First-principles data

Formula  Case  Functional  Remark  C 1s core-level binding energy (CLBE, from the surface's pre-adsorption vacuum level, aligned to one measured peak) [eV]
amorphous Al2O3 with 7.2 OH groups/nm²  C atom (bonded to 3 H and C) of intact adsorbed HexSH, adsorbed at an areal density of 0.45/nm²  PBEsol ΔSCF on r2SCAN+rVV10 geometries  its lab check passed, but had no case like this; one small patch, and a learned potential made the glass; the surface is metastable, as it has a lower form  289.37
α-cristobalite SiO2(101) surface with 4.9 single silanol groups per nm²  C atom (in C7H17HfN2O2; bonded to 3 H and C; one of 2 alike) of the adsorbed product of the step O-Hf(NEtMe)3* + HCOOH → O-Hf(NEtMe)2(O2CH)* + HNEtMe (earlier: Hf(NEtMe)4 binds at O-H and loses NEtMe as HNEtMe), adsorbed at an areal density of 0.61/nm²  r2SCAN ΔSCF on r2SCAN+rVV10 geometries  its lab check passed, but had no case like this; the product may have lower forms  289.83